Simulation summary

Within transition-state theory on optB88-vdW//r2SCAN+rVV10 (no better than guessing on published processes), the initial uptake of bis(cyclopentadienyl)ruthenium with no inhibitor on Mo native oxide (a-MoO₃ model, OH density 4.1 nm⁻²) versus a-SiO₂ (OH density 4.1 nm⁻²) (precursor partial pressure 10 Pa) (remark: r2SCAN+rVV10 missed its lab check on sticking probabilities; first steps on ideal surfaces, not a film's selectivity; one patch of a glass that a learned potential made; the limits are for a further step that takes 1 s or no time; the slab has a lower form; this approach missed its lab check on selectivity; uptake on oxidised Mo is rough) is found to have a lower end of the estimated range of log10 of the oxidised Mo versus SiO₂ uptake-rate ratio at 150 °C of 5.8 and an upper estimate of the log10 relative uptake rate, surface-oxidized Mo versus SiO₂, at 150 °C of 14.4.